Simulation summary

According to r2SCAN meta-GGA, an O atom (bonded to 1 Ga and 2 Zn; 2.83 Å from the defect) at an O vacancy holding one H (charge -1; as H on metal; the missing O was bonded to 1 Ga and 3 Zn; nearest metals Ga at 1.8 Å, Zn at 1.9 Å, Zn at 2.5 Å, Zn at 2.9 Å and Zn at 3.3 Å) in amorphous 2:1:3 indium-gallium-zinc oxide (remark: not checked against measurements; a learned potential made the glass; it may ionize in a larger cell; metals trap two of the electrons, and in HSE06 such forms are almost never as stable as charge +1; without the cell's charged background, about 0.2 eV higher per unit of positive charge; with the core hole its sign may differ) has an initial-state chemical shift of the O 1s binding energy from its mean in the defect-free film of 0.11 eV and a defect-induced initial-state shift in the O 1s binding energy of the same atom of 0.27 eV.